{"formula": "Pca2₁ Hf₀.₅Zr₀.₅O₂ with 6.25% Dy on cation sites, compensated by vacancies on 1.56% of O sites", "case": "zero stress, one Hf₁₅Zr₁₅Dy₂O₆₃ special quasirandom structure (SQS)", "xc": "DFT (r2SCAN)", "mean static k value at fixed strain": 23.7, "static dielectric constant along the long a axis at fixed strain": 20.4, "static dielectric tensor component ε_22 at constant strain": 25.1, "clamped static relative permittivity along the polar axis c": 25.5}
{"formula": "second intermediate in the aqueous cleavage of the Nb-O bond of NbO(OH)2-ONbO(OH)2 (a cluster model of Nb2O5) by H2O2 (keeping its O-O bond)", "case": "3 further explicit waters, etchant at 1 mol/L, a path on which the metal first binds the new group; at this point: with the bond whole and a new group other than water on the metal", "xc": "ωB97M-V/SMD//B3LYP-D4", "Wiberg bond index (WBI) for the Nb-O bond to the departing group": 0.51, "IAO charge on the central Nb atom [e]": 1.87, "IAO-derived partial atomic charge on the O being displaced [e]": -0.81}
{"formula": "MoSi2", "sg": "I4/mmm", "case": "dissolved Li, rich limits set by the pure elements or spontaneous vacancies, ignoring other compounds", "xc": "RPBE on r2SCAN geometries", "remark": "not checked against measurements; may not be converged with the cell's size; this route is in doubt", "activation energy for interstitial diffusion at equilibrium under Mo-rich conditions, referenced to the most stable site [eV]": 4.98, "activation energy for interstitial diffusion at equilibrium under Si-rich conditions, referenced to the most stable site [eV]": 4.29}
{"formula": "Cu₂O(100) with a bridging OH density of 5.6 nm⁻², as a model of the native oxide on Cu", "case": "reaction O-H* + Hf(NO3)4 → O-Hf(NO3)3* + HNO3, lateral cell area: 1.43 nm²", "xc": "HSE06-D3(BJ)//r2SCAN+rVV10", "remark": "not checked against measurements", "reaction energy from the separated reactants to the adsorbed products [eV]": -1.17, "reaction energy from the separated reactants to the separated products [eV]": -0.81, "energy of desorption of the volatile product [eV]": 0.36}